First-principles data

HSE06 predicts that Pb2NH (P-3m1) has a N(E) within ~0.2 eV of EF of 0.175 states/eV per atom and an average vF of 6.753 10⁵ m/s.

MS2 gives VRhSb (F-43m) a N(E) within ~0.2 eV of EF of 0.511 states/eV per atom, an average vF of 2.955 10⁵ m/s, a spin polarization around the Fermi energy of 98.95 % and a maximum site-projected spin moment of 1.054 μ_B.

LDA predicts that Ni2Ge (P63/mmc) (-2% biaxial strain in the (0001) plane) has a N(E) within ~0.2 eV of EF of 0.568 states/eV per atom, a total energy per atom referenced to zero strain of 14.47 meV per atom and an average in-plane stress (tensile positive) of -10.30 GPa.

r2SCAN predicts that MnCo4Fe (P6/mmm) (uniaxial strain ε = +1.2% along [0001]) (remark: doubtful) has a N(E) within ~0.2 eV of EF of 0.879 states/eV per atom, a spin polarization around the Fermi energy of -49.64 %, a maximum site-projected spin moment of 3.944 μ_B, a total energy per atom referenced to zero strain of 2.427 meV per atom and a uniaxial stress (tension positive) of 3.425 GPa.